We ran scalar-relativistic ωB97M-V on a neutral B atom interacting with a neutral In atom in vacuum (lowest state found, referenced to the free atoms) (remark: not checked against measurements) and found that its interaction energy ΔE_int at 0.125 Å is 11138.5 eV, its interaction energy ΔE_int at 0.15 Å is 8113.8 eV, its interaction energy ΔE_int at 0.2 Å is 4795.4 eV, its interaction energy ΔE_int at 0.25 Å is 3025.6 eV, its interaction energy ΔE_int at 0.3 Å is 1988.2 eV and its interaction energy ΔE_int at 0.35 Å is 1361.6 eV.

We ran scalar-relativistic MP2 on an isolated pair of neutral Na and Ir atoms (lowest electronic state found, relative to the separate atoms) (remark: not checked against measurements; lacks spin-orbit coupling, which matters here) and found that its interaction energy ΔE_int at 1.5 Å is 9.768 eV, its interaction energy ΔE_int at 1.6 Å is 6.555 eV, its interaction energy ΔE_int at 1.8 Å is 2.060 eV, its interaction energy ΔE_int at 2 Å is -0.122 eV and its interaction energy ΔE_int at 2.2 Å is -1.216 eV.

We ran scalar-relativistic ωB97M-V on a neutral Pd atom interacting with a neutral Ta atom in vacuum (lowest state found, referenced to the free atoms) (remark: not checked against measurements; lacks spin-orbit coupling, which matters here) and found that its interaction energy ΔE_int at 1.8 Å is 2.169 eV, its interaction energy ΔE_int at 2 Å is -0.752 eV and its interaction energy ΔE_int at 2.2 Å is -1.688 eV.

When a neutral C atom interacting with a neutral Te atom in vacuum (lowest state found, referenced to the free atoms) is calculated with scalar-relativistic Hartree-Fock (remark: not checked against measurements), the interaction energy ΔE_int at 0.45 Å is 914.6 eV, the interaction energy ΔE_int at 0.5 Å is 685.7 eV, the interaction energy ΔE_int at 0.6 Å is 394.1 eV, the interaction energy ΔE_int at 0.7 Å is 236.6 eV, the interaction energy ΔE_int at 0.8 Å is 148.4 eV and the interaction energy ΔE_int at 0.9 Å is 97.00 eV.

We ran scalar-relativistic CCSD(T) on an isolated pair of neutral Ca and Ag atoms (lowest electronic state found, relative to the separate atoms) (remark: not checked against measurements) and found that its interaction energy ΔE_int at 0.7 Å is 553.0 eV, its interaction energy ΔE_int at 0.8 Å is 325.1 eV, its interaction energy ΔE_int at 0.9 Å is 199.5 eV, its interaction energy ΔE_int at 1 Å is 127.3 eV, its interaction energy ΔE_int at 1.1 Å is 83.21 eV and its interaction energy ΔE_int at 1.2 Å is 55.05 eV.

When an isolated pair of neutral K and Bi atoms (lowest electronic state found, relative to the separate atoms) is calculated with scalar-relativistic ωB97M-V (remark: not checked against measurements; lacks spin-orbit coupling, which matters here), the interaction energy ΔE_int at 1.8 Å is 10.77 eV, the interaction energy ΔE_int at 2 Å is 5.281 eV, the interaction energy ΔE_int at 2.2 Å is 2.584 eV, the interaction energy ΔE_int at 2.4 Å is 1.033 eV, the interaction energy ΔE_int at 2.6 Å is -0.008 eV and the interaction energy ΔE_int at 2.8 Å is -0.661 eV.

When a neutral Zn atom interacting with a neutral Zr atom in vacuum (lowest state found, referenced to the free atoms) is calculated with scalar-relativistic MP2 (remark: not checked against measurements; less sure, as one determinant describes the pair poorly), the interaction energy ΔE_int at 1.8 Å is 5.430 eV and the interaction energy ΔE_int at 2 Å is 2.393 eV.

We ran scalar-relativistic Hartree-Fock on a neutral Si atom interacting with a neutral Te atom in vacuum (lowest state found, referenced to the free atoms) (remark: not checked against measurements) and found that its interaction energy ΔE_int at 2 Å is -1.344 eV.

We ran scalar-relativistic CCSD(T) on an isolated system of two neutral xenon atoms (lowest state found, referenced to the free atoms) (remark: the same calculation in r2SCAN missed its lab check on noble gases' repulsion below 80 eV) and found that its interaction energy ΔE_int at 0.8 Å is 835.1 eV, its interaction energy ΔE_int at 0.9 Å is 543.9 eV, its interaction energy ΔE_int at 1 Å is 362.3 eV, its interaction energy ΔE_int at 1.1 Å is 249.5 eV, its interaction energy ΔE_int at 1.2 Å is 176.9 eV and its interaction energy ΔE_int at 1.3 Å is 128.3 eV.

We ran scalar-relativistic PBE0 on a neutral Ni atom interacting with a neutral Tc atom in vacuum (lowest state found, referenced to the free atoms) (remark: not checked against measurements) and found that its interaction energy ΔE_int at 0.3 Å is 7739.7 eV, its interaction energy ΔE_int at 0.35 Å is 5196.1 eV, its interaction energy ΔE_int at 0.4 Å is 3604.8 eV, its interaction energy ΔE_int at 0.45 Å is 2566.6 eV, its interaction energy ΔE_int at 0.5 Å is 1881.3 eV and its interaction energy ΔE_int at 0.6 Å is 1015.1 eV.

When a neutral Se atom interacting with a neutral Te atom in vacuum (lowest state found, referenced to the free atoms) is calculated with scalar-relativistic PBE0 (remark: not checked against measurements), the interaction energy ΔE_int at 0.3 Å is 10452.5 eV, the interaction energy ΔE_int at 0.35 Å is 7103.6 eV, the interaction energy ΔE_int at 0.4 Å is 4991.8 eV, the interaction energy ΔE_int at 0.45 Å is 3513.6 eV, the interaction energy ΔE_int at 0.5 Å is 2549.1 eV and the interaction energy ΔE_int at 0.6 Å is 1448.3 eV.

We ran scalar-relativistic MP2 on a neutral K atom interacting with a neutral Cd atom in vacuum (lowest state found, referenced to the free atoms) (remark: not checked against measurements) and found that its interaction energy ΔE_int at 0.7 Å is 559.5 eV, its interaction energy ΔE_int at 0.8 Å is 335.1 eV, its interaction energy ΔE_int at 0.9 Å is 210.3 eV, its interaction energy ΔE_int at 1 Å is 137.8 eV, its interaction energy ΔE_int at 1.1 Å is 93.05 eV and its interaction energy ΔE_int at 1.2 Å is 63.93 eV.

When a neutral Mg atom interacting with a neutral Ba atom in vacuum (lowest state found, referenced to the free atoms) is calculated with scalar-relativistic MP2 (remark: not checked against measurements), the interaction energy ΔE_int at 0.6 Å is 743.7 eV, the interaction energy ΔE_int at 0.7 Å is 456.1 eV, the interaction energy ΔE_int at 0.8 Å is 284.5 eV, the interaction energy ΔE_int at 0.9 Å is 185.3 eV, the interaction energy ΔE_int at 1 Å is 127.0 eV and the interaction energy ΔE_int at 1.1 Å is 90.84 eV.

When a neutral Ne atom interacting with a neutral Y atom in vacuum (lowest state found, referenced to the free atoms) is calculated with scalar-relativistic r²SCAN (remark: not checked against measurements), the interaction energy ΔE_int at 1.8 Å is 2.602 eV, the interaction energy ΔE_int at 2 Å is 1.210 eV, the interaction energy ΔE_int at 2.2 Å is 0.606 eV, the interaction energy ΔE_int at 2.4 Å is 0.322 eV, the interaction energy ΔE_int at 2.6 Å is 0.189 eV and the interaction energy ΔE_int at 2.8 Å is 0.117 eV.

When a neutral Ne atom interacting with a neutral La atom in vacuum (lowest state found, referenced to the free atoms) is calculated with scalar-relativistic CCSD(T) (remark: not checked against measurements), the interaction energy ΔE_int at 1.1 Å is 58.71 eV, the interaction energy ΔE_int at 1.2 Å is 39.99 eV, the interaction energy ΔE_int at 1.4 Å is 19.52 eV, the interaction energy ΔE_int at 1.5 Å is 13.63 eV, the interaction energy ΔE_int at 1.6 Å is 9.424 eV and the interaction energy ΔE_int at 1.8 Å is 4.409 eV.

When a neutral Cu atom interacting with a neutral Pb atom in vacuum (lowest state found, referenced to the free atoms) is calculated with scalar-relativistic PBE0 (remark: not checked against measurements; lacks spin-orbit coupling, which matters here), the interaction energy ΔE_int at 1 Å is 198.7 eV, the interaction energy ΔE_int at 1.1 Å is 125.2 eV, the interaction energy ΔE_int at 1.2 Å is 78.59 eV, the interaction energy ΔE_int at 1.3 Å is 49.49 eV, the interaction energy ΔE_int at 1.4 Å is 31.16 eV and the interaction energy ΔE_int at 1.5 Å is 19.50 eV.

When an isolated pair of neutral B and P atoms (lowest electronic state found, relative to the separate atoms) is calculated with scalar-relativistic ωB97M-V (remark: not checked against measurements), the interaction energy ΔE_int at 0.3 Å is 837.0 eV, the interaction energy ΔE_int at 0.35 Å is 586.7 eV, the interaction energy ΔE_int at 0.4 Å is 418.6 eV, the interaction energy ΔE_int at 0.45 Å is 304.3 eV, the interaction energy ΔE_int at 0.5 Å is 225.5 eV and the interaction energy ΔE_int at 0.6 Å is 131.3 eV.

When a neutral Sb atom interacting with a neutral La atom in vacuum (lowest state found, referenced to the free atoms) is calculated with scalar-relativistic r²SCAN (remark: not checked against measurements; r2SCAN's free La atom has a configuration that isn't the lowest in CCSD(T)), the interaction energy ΔE_int at 2 Å is 5.482 eV, the interaction energy ΔE_int at 2.2 Å is 0.460 eV, the interaction energy ΔE_int at 2.4 Å is -1.964 eV and the interaction energy ΔE_int at 2.6 Å is -2.836 eV.

When a neutral F atom interacting with a neutral Bi atom in vacuum (lowest state found, referenced to the free atoms) is calculated with scalar-relativistic Hartree-Fock (remark: not checked against measurements; lacks spin-orbit coupling, which matters here), the interaction energy ΔE_int at 0.9 Å is 152.6 eV, the interaction energy ΔE_int at 1 Å is 97.06 eV, the interaction energy ΔE_int at 1.1 Å is 59.74 eV, the interaction energy ΔE_int at 1.2 Å is 35.70 eV, the interaction energy ΔE_int at 1.3 Å is 20.52 eV and the interaction energy ΔE_int at 1.4 Å is 11.08 eV.

We ran scalar-relativistic LDA on a neutral P atom interacting with a neutral Se atom in vacuum (lowest state found, referenced to the free atoms) (remark: not checked against measurements) and found that its interaction energy ΔE_int at 0.5 Å is 1023.8 eV, its interaction energy ΔE_int at 0.6 Å is 571.9 eV, its interaction energy ΔE_int at 0.7 Å is 331.1 eV, its interaction energy ΔE_int at 0.8 Å is 204.3 eV, its interaction energy ΔE_int at 0.9 Å is 132.1 eV and its interaction energy ΔE_int at 1 Å is 86.96 eV.

When a neutral Al atom interacting with a neutral Ta atom in vacuum (lowest state found, referenced to the free atoms) is calculated with scalar-relativistic r²SCAN (remark: not checked against measurements; lacks spin-orbit coupling, which matters here), the interaction energy ΔE_int at 0.9 Å is 175.6 eV, the interaction energy ΔE_int at 1 Å is 114.3 eV, the interaction energy ΔE_int at 1.1 Å is 73.66 eV, the interaction energy ΔE_int at 1.2 Å is 47.70 eV, the interaction energy ΔE_int at 1.3 Å is 30.95 eV and the interaction energy ΔE_int at 1.4 Å is 20.15 eV.

When a neutral Ar atom interacting with a neutral Zn atom in vacuum (lowest state found, referenced to the free atoms) is calculated with scalar-relativistic LDA (remark: not checked against measurements), the interaction energy ΔE_int at 0.2 Å is 10115.1 eV, the interaction energy ΔE_int at 0.25 Å is 6247.8 eV, the interaction energy ΔE_int at 0.3 Å is 4018.6 eV, the interaction energy ΔE_int at 0.35 Å is 2708.3 eV, the interaction energy ΔE_int at 0.4 Å is 1910.8 eV and the interaction energy ΔE_int at 0.45 Å is 1398.6 eV.

We ran scalar-relativistic ωB97M-V on a neutral Si atom interacting with a neutral Sb atom in vacuum (lowest state found, referenced to the free atoms) (remark: not checked against measurements; the basis may hold a barely bound electron too tightly) and found that its interaction energy ΔE_int at 0.4 Å is 2495.6 eV.

We ran scalar-relativistic r²SCAN on a neutral Sr atom interacting with a neutral Cd atom in vacuum (lowest state found, referenced to the free atoms) (remark: not checked against measurements) and found that its interaction energy ΔE_int at 0.3 Å is 10805.7 eV, its interaction energy ΔE_int at 0.35 Å is 7381.9 eV, its interaction energy ΔE_int at 0.4 Å is 5191.6 eV, its interaction energy ΔE_int at 0.45 Å is 3658.9 eV, its interaction energy ΔE_int at 0.5 Å is 2660.7 eV and its interaction energy ΔE_int at 0.6 Å is 1522.0 eV.